Computed values

r2SCAN+rVV10 predicts that C4H4O4N2 (P21/c) has an rms atomic displacement of carbon per Cartesian direction at 0 K of 0.070 Å, an rms atomic displacement of hydrogen per Cartesian direction at 0 K of 0.141 Å, an rms atomic displacement of oxygen per Cartesian direction at 0 K of 0.086 Å and an rms atomic displacement of nitrogen per Cartesian direction at 0 K of 0.067 Å.

DFT-r2SCAN predicts that TaSrO2N (Cc) has an rms atomic displacement of strontium per Cartesian direction at 0 K of 0.041 Å, an rms atomic displacement of tantalum per Cartesian direction at 0 K of 0.026 Å, an rms atomic displacement of oxygen per Cartesian direction at 0 K of 0.059 Å and an rms atomic displacement of nitrogen per Cartesian direction at 0 K of 0.057 Å.

r2SCAN+rVV10 gives MoMgTeO6 (P21212) an rms atomic displacement of magnesium per Cartesian direction at 0 K of 0.053 Å, an rms atomic displacement of molybdenum per Cartesian direction at 0 K of 0.036 Å, an rms atomic displacement of tellurium per Cartesian direction at 0 K of 0.033 Å and an rms atomic displacement of oxygen per Cartesian direction at 0 K of 0.061 Å.

r2SCAN+rVV10 gives ScBiTe3 (R3m) an rms atomic displacement of bismuth per Cartesian direction at 0 K of 0.038 Å, an rms atomic displacement of scandium per Cartesian direction at 0 K of 0.050 Å and an rms atomic displacement of tellurium per Cartesian direction at 0 K of 0.040 Å.

DFT-r2SCAN gives AgBiW2O8 (I-4) an rms atomic displacement of silver per Cartesian direction at 0 K of 0.044 Å, an rms atomic displacement of bismuth per Cartesian direction at 0 K of 0.035 Å, an rms atomic displacement of tungsten per Cartesian direction at 0 K of 0.033 Å and an rms atomic displacement of oxygen per Cartesian direction at 0 K of 0.063 Å.

r2SCAN+rVV10 predicts that In3CuP2Te2 (P-4m2) has an rms atomic displacement of copper per Cartesian direction at 0 K of 0.052 Å, an rms atomic displacement of indium per Cartesian direction at 0 K of 0.042 Å, an rms atomic displacement of phosphorus per Cartesian direction at 0 K of 0.051 Å and an rms atomic displacement of tellurium per Cartesian direction at 0 K of 0.040 Å.

r2SCAN+U predicts that SnMnO4 (Cmmm) has an rms atomic displacement of manganese per Cartesian direction at 0 K of 0.034 Å, an rms atomic displacement of tin per Cartesian direction at 0 K of 0.029 Å and an rms atomic displacement of oxygen per Cartesian direction at 0 K of 0.053 Å.

r2SCAN+rVV10 gives C5H9N2O8Tm (C2221) an rms atomic displacement of nitrogen per Cartesian direction at 0 K of 0.087 Å, an rms atomic displacement of hydrogen per Cartesian direction at 0 K of 0.159 Å, an rms atomic displacement of thulium per Cartesian direction at 0 K of 0.033 Å, an rms atomic displacement of carbon per Cartesian direction at 0 K of 0.070 Å and an rms atomic displacement of oxygen per Cartesian direction at 0 K of 0.072 Å.

r2SCAN+rVV10 gives Ag2BaGeSe2S2 (C2) an rms atomic displacement of silver per Cartesian direction at 0 K of 0.055 Å, an rms atomic displacement of barium per Cartesian direction at 0 K of 0.042 Å, an rms atomic displacement of germanium per Cartesian direction at 0 K of 0.042 Å, an rms atomic displacement of selenium per Cartesian direction at 0 K of 0.046 Å and an rms atomic displacement of sulfur per Cartesian direction at 0 K of 0.055 Å.

DFT-r2SCAN gives ordered AgCd0.5Zn1.5GaS4 (P1) an rms atomic displacement of silver per Cartesian direction at 0 K of 0.052 Å, an rms atomic displacement of cadmium per Cartesian direction at 0 K of 0.046 Å, an rms atomic displacement of zinc per Cartesian direction at 0 K of 0.049 Å, an rms atomic displacement of gallium per Cartesian direction at 0 K of 0.043 Å and an rms atomic displacement of sulfur per Cartesian direction at 0 K of 0.051 Å.

r2SCAN+rVV10 predicts that InMnAgTe3 (Cm) has an rms atomic displacement of silver per Cartesian direction at 0 K of 0.055 Å, an rms atomic displacement of manganese per Cartesian direction at 0 K of 0.054 Å, an rms atomic displacement of indium per Cartesian direction at 0 K of 0.045 Å and an rms atomic displacement of tellurium per Cartesian direction at 0 K of 0.044 Å.

DFT-r2SCAN predicts that TiRhMnS4 (Cm) has an rms atomic displacement of manganese per Cartesian direction at 0 K of 0.050 Å, an rms atomic displacement of rhodium per Cartesian direction at 0 K of 0.037 Å, an rms atomic displacement of titanium per Cartesian direction at 0 K of 0.045 Å and an rms atomic displacement of sulfur per Cartesian direction at 0 K of 0.049 Å.

DFT-r2SCAN gives KLiSO4 (P63) an rms atomic displacement of potassium per Cartesian direction at 0 K of 0.064 Å, an rms atomic displacement of lithium per Cartesian direction at 0 K of 0.082 Å, an rms atomic displacement of sulfur per Cartesian direction at 0 K of 0.046 Å and an rms atomic displacement of oxygen per Cartesian direction at 0 K of 0.074 Å.

r2SCAN+rVV10 gives ordered NbTe0.5S1.5 (Pm) an rms atomic displacement of niobium per Cartesian direction at 0 K of 0.037 Å, an rms atomic displacement of tellurium per Cartesian direction at 0 K of 0.036 Å and an rms atomic displacement of sulfur per Cartesian direction at 0 K of 0.048 Å.

r2SCAN+rVV10 predicts that Cd4Te3S (Pmm2) has an rms atomic displacement of cadmium per Cartesian direction at 0 K of 0.049 Å, an rms atomic displacement of tellurium per Cartesian direction at 0 K of 0.043 Å and an rms atomic displacement of sulfur per Cartesian direction at 0 K of 0.055 Å.

DFT-r2SCAN gives MnCu3Se2S2 (C2) an rms atomic displacement of copper per Cartesian direction at 0 K of 0.053 Å, an rms atomic displacement of manganese per Cartesian direction at 0 K of 0.050 Å, an rms atomic displacement of selenium per Cartesian direction at 0 K of 0.046 Å and an rms atomic displacement of sulfur per Cartesian direction at 0 K of 0.055 Å.